| Compound | Space group | System | Functional | Volume per atom [Å3/atom] |
|---|---|---|---|---|
| Si5GeSn4 | I-4m2, tetragonal | at 2 GPa | GFN1-xTB (tight binding) | 25.7 |